{"formula": "TiVN(100)", "sg": "P4/nmm", "case": "7.5 Å film", "xc": "BEEF-vdW", "density of states within about 0.2 eV of the Fermi energy [states/eV per atom]": 0.802}
{"formula": "Ag2RuBr6", "sg": "R-3", "xc": "r2SCAN+D3(BJ)", "volume per atom [A^3/atom]": 26.1}
{"formula": "TiPdCuIn(110)", "sg": "F-43m", "case": "4.4 Å film", "xc": "PBEsol", "density of states within about 0.2 eV of the Fermi energy [states/eV per atom]": 0.968}
{"formula": "TaNb2MoCo8", "sg": "P3m1", "xc": "PBEsol", "density of states within about 0.4 eV of the Fermi energy [states/eV per atom]": 1.492, "spin polarization near EF [%]": -4.50, "largest local magnetic moment (spin contribution) [Bohr magnetons]": 0.454}